Computed values

## InGaZnO$_4$ in the amorphous phase, Zn atom (bonded to 4 O; 3.71 Å from the defect) at interstitial H (charge -1; as a hydroxyl; nearest metals Zn at 2.3 Å, Ga at 2.4 Å, Zn at 2.6 Å, Ga at 2.7 Å and Zn at 2.7 Å)
r²SCAN results
remark: not checked against measurements; a learned potential made the glass; the structure isn't a minimum in HSE06; it may ionize in a larger cell; metals trap two of the electrons, and in HSE06 such forms are almost never as stable as charge +1; includes a lasting rearrangement of the glass; without the cell's charged background, about 0.2 eV higher per unit of positive charge; with the core hole its sign may differ
initial-state ΔBE(Zn 1s) vs. the Zn mean in the defect-free film: 0.41 eV
initial-state Zn 1s core-level binding energy shift relative to the same atom in the defect-free structure: -0.03 eV